Simulation summary

Q: What does r²SCAN+U give for AlWF6 in C2/m?
A: The crystal density is 5.38 g cm⁻³.

Q: What does r2SCAN give for Al₃La₂SiH₂ in Imm2?
A: The crystal density is 4.48 g cm⁻³, the energy above the lowest-energy combination of other phases is 45 meV per atom, the E_coh per atom is 4.04 eV atom⁻¹ and the DOS at EF is 0.37 per eV per atom.

Task: estimate the r2SCAN result for InKTe₂ in I-4m2.
Answer: crystal density 4.61 g cm⁻³, energy above the lowest-energy combination of other phases 54 meV per atom and E_coh per atom 2.79 eV atom⁻¹

Q: What does r2SCAN give for CuCs₂O₃ in C2/c?
A: The crystal density is 4.30 g cm⁻³ and the E_coh per atom is 3.17 eV atom⁻¹.

Q: What does r2SCAN give for YH₃ (yttrium(III) hydride) in P6₃?
A: The crystal density is 3.99 g cm⁻³, the energy above the lowest-energy combination of other phases is -73 meV per atom and the E_coh per atom is 3.50 eV atom⁻¹.
In the lab, YH3 (hexagonal close-packed) shows a density of 3.946 g/cm³ (X-ray density).

Q: What does PBE give for BiCaCs in P4/nmm?
A: The crystal density is 4.55 g cm⁻³ and the E_coh per atom is 2.46 eV atom⁻¹.

Q: What does PBE give for TiCs₄Te₄ in P-42₁c?
A: The crystal density is 3.85 g cm⁻³ and the E_coh per atom is 2.98 eV atom⁻¹.

Task: estimate the r2SCAN result for ZrLu₂O₃F₄ in Cm.
Answer: crystal density 8.16 g cm⁻³ and E_coh per atom 6.75 eV atom⁻¹

Task: estimate the PBE result for Y2CoZn in Pmn21.
Answer: crystal density 5.78 g cm⁻³, energy above the lowest-energy combination of other phases 28 meV per atom, E_coh per atom 3.88 eV atom⁻¹ and DOS at EF 0.82 per eV per atom

Q: What does r2SCAN give for OsAsS in Fdd2?
A: The crystal density is 10.01 g cm⁻³, the energy above the lowest-energy combination of other phases is 20 meV per atom and the E_coh per atom is 5.07 eV atom⁻¹.
When OsAsS (arsenopyrite type, P21/c) is measured, the density is 10.03 g/cm³ (298 K, X-ray density).

Task: estimate the PBE result for ZnBaLi₂SbAs in C2/m.
Answer: crystal density 4.78 g cm⁻³, energy above the lowest-energy combination of other phases 1 meV per atom and E_coh per atom 2.73 eV atom⁻¹

Task: estimate the r2SCAN result for Rh₃YB₂ in P6/mmm.
Answer: crystal density 8.87 g cm⁻³, E_coh per atom 6.24 eV atom⁻¹ and DOS at EF 0.36 per eV per atom

Task: estimate the r²SCAN+rVV10 result for Bi₂YLiCs₂ in P-4m2.
Answer: crystal density 5.43 g cm⁻³, energy above the lowest-energy combination of other phases -28 meV per atom and E_coh per atom 2.90 eV atom⁻¹

Q: What does r2SCAN give for Cd₂BaP₂ in P-3m1?
A: The crystal density is 5.47 g cm⁻³, the energy above the lowest-energy combination of other phases is -85 meV per atom and the E_coh per atom is 2.95 eV atom⁻¹.

Task: estimate the r2SCAN result for Mn₂La₂Sr₃O₉ in I4mm.
Answer: crystal density 5.83 g cm⁻³, energy above the lowest-energy combination of other phases 39 meV per atom, E_coh per atom 5.80 eV atom⁻¹ and DOS at EF 0.07 per eV per atom

Task: estimate the r²SCAN+U result for CoNiAc₂O₆ in R-3.
Answer: crystal density 9.26 g cm⁻³ and energy above the lowest-energy combination of other phases -11 meV per atom